Computed values

[rev-vdW-DF2] Zn11La3 in Immm, no. 71: calculated VBM–CBM gap = 0.0 eV
[r2SCAN+rVV10] BiAu2Sr2 in Cmmm, no. 65: cell volume per atom = 28 Å³/atom
[band alignment (HSE06, as a correction to r2SCAN+rVV10)] InNbO4 (indium niobate) in P2/c, no. 13, (010) surface plane: lowest barrier to carrier injection from silicon with the HSE06 hybrid functional = 1.24 eV, hole barrier height from Si (HSE06, most stable facet) = 2.47 eV, CBO vs Si (HSE06, most stable facet) = 1.24 eV
[HSE06] Bi3NaO4Br2 in Amm2, no. 38: calculated VBM–CBM gap = 3.2 eV
[r2SCAN+rVV10] BiOS in I4/mmm, no. 139: calculated VBM–CBM gap = 0.6 eV
[r2SCAN] SnCo in P63/mmc, no. 194: E_f = 0.1 eV per atom [observed: SnCo (P6/mmm): formation enthalpy = -0.152 eV/atom (298 K)]
[r2SCAN] W2Ti2Ba5O15 in P-3m1, no. 164: E_f = -3.1 eV per atom
[r2SCAN+rVV10, harmonic] SnCdAg2Te4 in I-42m, no. 121: lowest zone-center optical phonon frequency from r2SCAN (imaginary modes shown as negative) = 24 cm^-1, frequency of the top phonon branch at Γ at the r2SCAN level, ignoring LO-TO splitting = 186 cm^-1, r2SCAN frequency of the softest cell-doubling mode (imaginary shown as negative) = 14 cm^-1, r²SCAN minimum phonon frequency (negative if imaginary, otherwise set to 0) = 0 cm^-1, max. phonon freq. (r2SCAN) = 192 cm^-1, first moment of the normalized r2SCAN phonon density of states = 100 cm^-1
[r2SCAN+U] CrFe3Zn2O8 in R-3m, no. 166: largest atomic magnetic moment = 4.01 μB, magnetisation μ_0M = 0.94 T, magnetic energy difference ΔE = E_other − E_FM (lowest-energy other order) = -28 meV per magnetic atom
[r2SCAN] CdBiS2Cl in Pnma, no. 62, (101) surface plane: χ (semilocal DFT) = 4.22 eV, semilocal IP = 6.55 eV
[r2SCAN] Heusler GaHfPd2: E_f = -0.8 eV per atom
[r2SCAN+rVV10] Rb2AgNbS4 in Fddd, (011) surface: surface formation energy = 0.2 J m-2